Compound & Space group & Theory & Result \\
\hline
RbAs$_{2}$Se$_{4}$ & P$\bar{1}$ & r2SCAN+rVV10 shifted to the HSE06 gap & calculated absorption onset relative to the band gap 0.35 eV; photon energy at which the direct absorption coefficient reaches 10 μm⁻¹ 2.26 eV; linear absorption coefficient (direct transitions, 589 nm) 0.00 per μm; ideal PCE at 0.5 μm absorber thickness (direct transitions only) 15.4 % \\
CaLaAu$_{2}$Zn$_{2}$ & P$\bar{3}$m1 & r²SCAN & shortest Au–Zn distance 2.63 Å; shortest Ca–Zn distance 3.18 Å; shortest La–Au distance 3.27 Å \\
NaLi$_{4}$F$_{6}$ & Cmcm & r²SCAN & per-atom electron population of the occupied F(2p) states 5.7; band center ε_2p − E$_{F}$ of occupied F states -1.26 eV \\
TiPd3Al & Cmcm & r²SCAN & spectral position of the reflectivity minimum 460 nm; dip reflectivity R$_{dip}$ 46 % \\
Y4GeSe3 & Cmmm & r²SCAN & calculated band gap 0.00 eV \\
hexagonal Cs3UF8 & #186 & r2SCAN+U & electron effective mass for density of states calculations 30 m₀; 300 K effective density of conduction-band states N$_{C}$ 4e+21 cm⁻³; splitting between the lowest CB and the next like-spin CB 0.00 eV; energy distance to the bottom of the conduction band of opposite spin 0.29 eV; m$_{h}$* (DOS) 20 m₀; effective DOS N$_{v}$ (T = 300 K) 2.2e+21 cm⁻³ \\
TiRh4Zn2Sn & P4/mmm & r²SCAN & R(450 nm) 53 %; R(550 nm) 52 %; R(633 nm) 52 %; R(650 nm) 52 % \\
NiHfF6 & Fm-3m & r2SCAN+U & formation energy from the elements -3.40 eV atom⁻¹ \\
Rb$_{2}$MnBr$_{6}$ & Fm$\bar{3}$m & r2SCAN+U+rVV10 & E$_{hull}$ 25 meV/atom; crystallographic density D$_{x}$ 4.29 g/cm³ \\
AuSn3Te4 & R3m & r2SCAN+rVV10 & resistivity × MFP, worst axis 65.8 ×10⁻¹⁶ Ω m² \\
Na2CaNpBr8 & P2/m & r2SCAN+rVV10 & electron effective mass m* 15.00 m₀ \\
Sr3Pd7Al2 & R-3m & r²SCAN & hyperbolic bandwidth 0.00 eV; interband ε$_{2}$ averaged over 800–2500 nm 37 \\
PaNiRh$_{2}$ & P4/mmm & r²SCAN & resistivity × MFP, worst axis 14.8 ×10⁻¹⁶ Ω m²; spin polarization P of the electric current -1 % \\
MnNi$_{9}$Zn$_{2}$ & P4/mmm & r²SCAN & R(450 nm) 58 %; R(550 nm) 62 %; R(633 nm) 67 %; R(650 nm) 67 % \\
SrGa$_{2}$Ge & Pnma & r²SCAN & spectral position of the reflectivity minimum 450 nm; dip reflectivity R$_{dip}$ 53 % \\
C$_{14}$H$_{12}$N$_{2}$O$_{4}$Pb & P$\bar{1}$ & r2SCAN+rVV10 shifted to the HSE06 gap & long-wavelength refractive index 1.87; high-frequency dielectric constant ε$_{∞}$ 3.50; optical constant n at 589 nm 1.94; optical birefringence (λ → ∞) 0.394; 589 nm birefringence 0.449; Abbe number V$_{d}$ 17 \\